Computed values

BaSe<sub>3</sub> (space group Pc) by r²SCAN+rVV10 -> elastic constant C<sub>46</sub> 3.5 GPa
Sc2VB6 (space group P6/mmm) by r2SCAN -> elastic constant C<sub>11</sub> 579 GPa, elastic constant C<sub>12</sub> 37.7 GPa, elastic constant C<sub>13</sub> 74.0 GPa, elastic constant C<sub>33</sub> 389 GPa, elastic constant C<sub>44</sub> 216 GPa
ZrHfCa<sub>2</sub>O<sub>6</sub> (space group P2<sub>1</sub>/c) by r2SCAN -> elastic constant C<sub>44</sub> 99.3 GPa, elastic constant C<sub>55</sub> 87.7 GPa, elastic constant C<sub>66</sub> 103 GPa, elastic constant C<sub>15</sub> -0.2 GPa, elastic constant C<sub>25</sub> 0.7 GPa, elastic constant C<sub>35</sub> -0.6 GPa
La<sub>2</sub>LiSbO<sub>6</sub> (space group P2<sub>1</sub>/c) by r2SCAN -> elastic constant C<sub>46</sub> 4.0 GPa
V<sub>4</sub>CoNiO<sub>12</sub> (space group P1) by r²SCAN+U -> elastic constant C<sub>24</sub> 5.4 GPa, elastic constant C<sub>25</sub> -5.7 GPa, elastic constant C<sub>26</sub> 9.0 GPa, elastic constant C<sub>34</sub> 6.6 GPa, elastic constant C<sub>35</sub> 8.7 GPa, elastic constant C<sub>36</sub> -4.1 GPa
Ti6Zn5In (space group Immm) by r2SCAN -> elastic constant C<sub>11</sub> 161 GPa, elastic constant C<sub>12</sub> 88.2 GPa, elastic constant C<sub>13</sub> 87.1 GPa, elastic constant C<sub>22</sub> 159 GPa, elastic constant C<sub>23</sub> 87.6 GPa, elastic constant C<sub>33</sub> 161 GPa
Sc<sub>5</sub>CuTe<sub>8</sub> (space group F-43m) by r²SCAN+rVV10 -> elastic constant C<sub>11</sub> 67.8 GPa, elastic constant C<sub>12</sub> 46.8 GPa, elastic constant C<sub>44</sub> 20.3 GPa
HfY<sub>2</sub>S<sub>5</sub> (space group Pnma) by r2SCAN -> elastic constant C<sub>11</sub> 135 GPa, elastic constant C<sub>12</sub> 68.6 GPa, elastic constant C<sub>13</sub> 56.4 GPa, elastic constant C<sub>22</sub> 175 GPa, elastic constant C<sub>23</sub> 59.8 GPa, elastic constant C<sub>33</sub> 152 GPa
YC<sub>2</sub> (space group C2/m) by r2SCAN -> elastic constant C<sub>11</sub> 221 GPa, elastic constant C<sub>12</sub> 64.0 GPa, elastic constant C<sub>13</sub> 53.6 GPa, elastic constant C<sub>22</sub> 255 GPa, elastic constant C<sub>23</sub> 22.1 GPa, elastic constant C<sub>33</sub> 335 GPa
ZrNi<sub>2</sub>Sr<sub>2</sub>S<sub>5</sub> (space group C2/m) by r2SCAN -> elastic constant C<sub>46</sub> 7.9 GPa
Ni<sub>2</sub>HfB<sub>2</sub> (space group I4/mmm) by r2SCAN -> elastic constant C<sub>11</sub> 401 GPa, elastic constant C<sub>12</sub> 186 GPa, elastic constant C<sub>13</sub> 164 GPa, elastic constant C<sub>33</sub> 456 GPa, elastic constant C<sub>44</sub> 181 GPa, elastic constant C<sub>66</sub> 199 GPa
Ba3P2 (space group I-42d) by r²SCAN+rVV10 -> elastic constant C<sub>11</sub> 64.2 GPa, elastic constant C<sub>12</sub> 13.9 GPa, elastic constant C<sub>13</sub> 15.2 GPa, elastic constant C<sub>33</sub> 64.3 GPa, elastic constant C<sub>44</sub> 16.2 GPa, elastic constant C<sub>66</sub> 13.5 GPa
Al<sub>2</sub>GeO<sub>5</sub> (space group Cmcm) by r2SCAN -> elastic constant C<sub>44</sub> 83.1 GPa, elastic constant C<sub>55</sub> 159 GPa, elastic constant C<sub>66</sub> 92.3 GPa
SnNi<sub>2</sub>Ho<sub>6</sub> (space group Immm) by r2SCAN -> elastic constant C<sub>44</sub> 26.7 GPa, elastic constant C<sub>55</sub> 26.3 GPa, elastic constant C<sub>66</sub> 27.8 GPa
Y<sub>2</sub>CO (space group C2/c) by r2SCAN -> elastic constant C<sub>46</sub> 1.8 GPa
In<sub>5</sub>Se<sub>6</sub> (space group C2/m) by r²SCAN+rVV10 -> elastic constant C<sub>11</sub> 91.2 GPa, elastic constant C<sub>12</sub> 35.9 GPa, elastic constant C<sub>13</sub> 33.7 GPa, elastic constant C<sub>22</sub> 96.4 GPa, elastic constant C<sub>23</sub> 34.6 GPa, elastic constant C<sub>33</sub> 69.2 GPa